First-principles data

ordered Hf$_{0.25}$Ti$_{0.75}$N (R$\bar{3}$m) by PBEsol -> DOS within ~0.2 eV of E$_F$ 0.372 states/eV per atom
Au$_2$In (P6$_3$/mmc) by PBE -> DOS within ~0.2 eV of E$_F$ 0.291 states/eV per atom
WNbMo$_2$ (P2/m) by LDA -> DOS within ~0.2 eV of E$_F$ 0.458 states/eV per atom, mean magnitude of the group velocity on the Fermi surface 7.385 10⁵ m/s
PbHgSSe (Pmm2) by LDA -> DOS within ~0.2 eV of E$_F$ 0.192 states/eV per atom, mean magnitude of the group velocity on the Fermi surface 6.437 10⁵ m/s
MoPtS$_4$ (P$\bar{6}$m2) by LDA -> DOS within ~0.2 eV of E$_F$ 0.546 states/eV per atom
IrCo (R$\bar{3}$m), +1.6% strain along the [11$\bar{2}$0] axis, no transverse cell relaxation by LDA (remark: not the ground state) -> DOS within ~0.2 eV of E$_F$ 1.512 states/eV per atom, mean magnitude of the group velocity on the Fermi surface 3.744 10⁵ m/s, degree of spin polarisation around E$_F$ -6.63 %, max. atomic spin moment m$_s$ 1.334 Bohr magnetons, E$_{strained}$ − E$_{unstrained}$ 5.822 meV per atom, tension-positive uniaxial stress 9.464 GPa
rhombohedral antimony, P = 4.5 GPa by revTPSS (remark: doubtful) -> DOS within ~0.2 eV of E$_F$ 0.160 states/eV per atom
Mn$_3$Al (I4/mmm), biaxially strained by -1% in the (001) plane by r2SCAN -> DOS within ~0.2 eV of E$_F$ 0.566 states/eV per atom, mean magnitude of the group velocity on the Fermi surface 3.007 10⁵ m/s, degree of spin polarisation around E$_F$ -71.07 %, max. atomic spin moment m$_s$ 3.628 Bohr magnetons, E$_{strained}$ − E$_{unstrained}$ 1.504 meV per atom, average of the two in-plane principal stresses (tension taken as positive) -1.720 GPa
ZrMo3N4 (P-3m1), +3.38% shear strain between [1-100] and [0001] by r2SCAN+D3(BJ)-ATM -> DOS within ~0.2 eV of E$_F$ 0.376 states/eV per atom
ZrRe$_2$Mo (P2/m), P = 10 GPa by LAK -> DOS within ~0.2 eV of E$_F$ 0.539 states/eV per atom, mean magnitude of the group velocity on the Fermi surface 6.193 10⁵ m/s
ordered Zr$_{0.25}$Ti$_{0.75}$Si (Pm), +1% equibiaxial strain in (001), other strain components zero by PBE -> DOS within ~0.2 eV of E$_F$ 0.321 states/eV per atom
ordered CoP$_{0.5}$Sb$_{0.5}$ (P$\bar{6}$m2) by LDA -> DOS within ~0.2 eV of E$_F$ 0.662 states/eV per atom, mean magnitude of the group velocity on the Fermi surface 4.483 10⁵ m/s
HfTiVN$_3$ (I4mm), biaxially strained by +2.4% in the (001) plane by PBEsol -> DOS within ~0.2 eV of E$_F$ 0.588 states/eV per atom, E$_{strained}$ − E$_{unstrained}$ 23.17 meV per atom, average of the two in-plane principal stresses (tension taken as positive) 14.83 GPa
TiB (Pnma), +6.75% shear strain between [001] and [010] by revTPSS -> DOS within ~0.2 eV of E$_F$ 0.499 states/eV per atom
rock-salt titanium mononitride by PBEsol -> DOS within ~0.2 eV of E$_F$ 0.420 states/eV per atom, mean magnitude of the group velocity on the Fermi surface 7.110 10⁵ m/s
TaVN$_2$ (P$\bar{6}$m2), biaxially strained by -1.2% in the (10$\bar{1}$0) plane by PBEsol (remark: doubtful) -> DOS within ~0.2 eV of E$_F$ 0.100 states/eV per atom
vanadium(III) chloride (VCl$_3$), two-dimensional crystal by LDA -> DOS within ~0.2 eV of E$_F$ 0.992 states/eV per atom, degree of spin polarisation around E$_F$ 100 %, max. atomic spin moment m$_s$ 1.718 Bohr magnetons
Mo3C2 (P63/mmc) by SCAN -> DOS within ~0.2 eV of E$_F$ 0.572 states/eV per atom
fcc tin by r2SCAN -> DOS within ~0.2 eV of E$_F$ 0.505 states/eV per atom, mean magnitude of the group velocity on the Fermi surface 15.62 10⁵ m/s
VCoSi (P$\bar{6}$2m) by PBEsol -> DOS within ~0.2 eV of E$_F$ 1.114 states/eV per atom
TiPtCo$_2$Si$_4$ (Pm), P = 10 GPa by revPBE -> DOS within ~0.2 eV of E$_F$ 0.505 states/eV per atom
CoCu$_2$ (I4/mmm) by rSCAN -> DOS within ~0.2 eV of E$_F$ 0.678 states/eV per atom, mean magnitude of the group velocity on the Fermi surface 4.036 10⁵ m/s, degree of spin polarisation around E$_F$ -59.56 %, max. atomic spin moment m$_s$ 1.904 Bohr magnetons
manganese(II) telluride (MnTe) (P6$_3$/mmc), P = 2 GPa by revPBE (remark: doubtful) -> DOS within ~0.2 eV of E$_F$ 0.394 states/eV per atom
CrFeHgZn (P4mm), P = 8 GPa by PBE (remark: not the ground state) -> DOS within ~0.2 eV of E$_F$ 0.682 states/eV per atom, mean magnitude of the group velocity on the Fermi surface 2.516 10⁵ m/s, degree of spin polarisation around E$_F$ -49.21 %, max. atomic spin moment m$_s$ 3.511 Bohr magnetons
MnCoPdNi (Pmm2), -3% equibiaxial strain in (001), other strain components zero by PBE -> DOS within ~0.2 eV of E$_F$ 0.771 states/eV per atom, mean magnitude of the group velocity on the Fermi surface 2.815 10⁵ m/s, degree of spin polarisation around E$_F$ -45.47 %, max. atomic spin moment m$_s$ 3.237 Bohr magnetons, average of the two in-plane principal stresses (tension taken as positive) -13.77 GPa
ZrZnSi (P$\bar{6}$2m) by PBE -> DOS within ~0.2 eV of E$_F$ 0.310 states/eV per atom
barium hafnium niobium oxide Ba2HfNbO6 (P4/mmm), under 8 GPa pressure by PBEsol -> DOS within ~0.2 eV of E$_F$ 0.203 states/eV per atom
ordered Zr$_{0.5}$Ti$_{0.5}$Si (Pmn2$_1$), P = 2.5 GPa by PBE -> DOS within ~0.2 eV of E$_F$ 0.303 states/eV per atom
InSbTeSe (Ima2) by r2SCAN -> DOS within ~0.2 eV of E$_F$ 0.314 states/eV per atom
CuBiTe$_2$ (P3m1) by PBE -> DOS within ~0.2 eV of E$_F$ 0.400 states/eV per atom, mean magnitude of the group velocity on the Fermi surface 4.059 10⁵ m/s
RuCoNiSi$_6$ (P3m1), ε_[0001] = -1.5%, uniaxial by vdW-DF-C09 -> DOS within ~0.2 eV of E$_F$ 0.370 states/eV per atom
VS2, sheet, +0.75% uniaxial strain in its plane, at right angles to a shortest lattice vector by LDA -> DOS within ~0.2 eV of E$_F$ 0.770 states/eV per atom, E$_{strained}$ − E$_{unstrained}$ 0.462 meV per atom, σ$_{2D}$ (uniaxial, tensile positive) 0.765 N/m